First-principles data

Hf2S3Se [Pm], sheet, 1 layer by DFT (LDA) → E_vac − E_VBM 6.2 eV
Hf2TiSe6, two-dimensional (2D) nanosheet by DFT-r2SCAN → E_vac − E_VBM 5.7 eV
orthorhombic BeZnTe2 (010) surface [Pna2_1], film thickness 8.2 Å by DFT-r2SCAN → E_vac − E_VBM 5.7 eV
AgCuIn2Se4 [I-42m], (100) surface, 5.9 Å film by r2SCAN+D3(BJ) → E_vac − E_VBM 5.6 eV
Li2PdI6, potassium replacing lithium in a sheet, 1-in-8 replacement by DFT-PBEsol → E_vac − E_VBM 6.1 eV
orthorhombic Pb4SnSe2Te3 (010) surface [Imm2], film thickness 9.5 Å by HISS → E_vac − E_VBM 4.8 eV
orthorhombic SiSe [Cmc2_1], two-dimensional (2D) nanosheet, thickness of 3 layers by HSE06+D3 (remark: doubtful) → E_vac − E_VBM 4.9 eV
monoclinic CsZnI3 (110) surface [C2/m], film thickness 8.2 Å by TASK → E_vac − E_VBM 6.4 eV
ScSeCl [Pmmn], sheet, 1 layer by DFT (LDA) → E_vac − E_VBM 6.1 eV
orthorhombic ZrGeSSe3 [Cmc2_1], two-dimensional (2D) nanosheet, number of layers: 1 by HSE03 → E_vac − E_VBM 5.5 eV
hexagonal InAl2P2As (10-10) surface [P6_3mc], film thickness 10.4 Å by MGGAC → E_vac − E_VBM 5.4 eV
tetragonal MgGa2GeN4 (100) surface [I-42m], film thickness 11.4 Å by PBEsol+D3 → E_vac − E_VBM 5.7 eV
orthorhombic GaAl2As3 (100) surface [Pmn2_1], film thickness 8.0 Å by TASK → E_vac − E_VBM 5.6 eV
MgCdZnS3 [P63mc], (10-10) surface, 3.4 Å film by EV93 → E_vac − E_VBM 4.7 eV
PbSnS2, (10-10)-cut slab, roughly 8 Å in thickness, corresponding to a {211} face of the cubic parent by mBEEF → E_vac − E_VBM 4.6 eV
BaSr2CrF8 [P-1], (110) surface, 7.1 Å film by HISS → E_vac − E_VBM 7.0 eV
MgS [P63mc], (10-10) surface, 10.4 Å film by r2SCAN+D3(BJ) → E_vac − E_VBM 4.5 eV
tetragonal Cs3Au2Br (110) surface [P4/mmm], film thickness 8.9 Å by vdW-DF2 → E_vac − E_VBM 4.5 eV
trigonal BaTaRhO6 (11-20) surface [P312], film thickness 5.3 Å by DFT-r2SCAN → E_vac − E_VBM 6.1 eV
monoclinic Bi2Sb2S3Te3 [P2/m], two-dimensional (2D) nanosheet, thickness of 3 layers by HISS → E_vac − E_VBM 5.4 eV
trigonal Pb5SnS4Se2 (10-10) surface [P-3m1], film thickness 3.6 Å by SOGGA → E_vac − E_VBM 4.2 eV
monoclinic In5GaTeSe5 [Cm], two-dimensional (2D) nanosheet, thickness of 2 layers by HISS (remark: doubtful) → E_vac − E_VBM 6.2 eV
tetragonal HfGeO4 (100) surface [P4/nbm], film thickness 10.2 Å by DFT-PBEsol → E_vac − E_VBM 7.5 eV
monoclinic GaTaO4 (001) surface [C2/m], film thickness 19.1 Å by DFT-HSE06 → E_vac − E_VBM 7.9 eV
trigonal BaZn2Bi2 (10-11) surface [P-3m1], film thickness 7.2 Å by DFT-HSE06 → E_vac − E_VBM 3.9 eV
ScAlN2, (001)-cut slab, slab thickness ca. 8 Å, Miller indices {100} in the underlying cubic lattice, In substitution at the outermost Sc positions by DFT-HSE06 → E_vac − E_VBM 3.5 eV
LaSe2 [Immm], (100) surface, 8.6 Å film by DFT-r2SCAN → E_vac − E_VBM 4.9 eV
orthorhombic KTlSe3 (110) surface [Cmc2_1], film thickness 6.0 Å by WC → E_vac − E_VBM 4.2 eV
monoclinic HfZrS2Se2 [Pm], two-dimensional (2D) nanosheet, number of layers: 1 by r2SCAN+D3(BJ) (remark: doubtful) → E_vac − E_VBM 6.1 eV
La2NiRuO6 [P21/c], (010) surface, 8.5 Å film by DFT-r2SCAN → E_vac − E_VBM 4.5 eV
trigonal W2MoSiC4 (11-20) surface [P3m1], film thickness 4.7 Å by DFT-PBEsol → E_vac − E_VBM 4.6 eV
orthorhombic Ca2SnO4 (100) surface [Pbam], film thickness 14.3 Å by optB88-vdW → E_vac − E_VBM 5.6 eV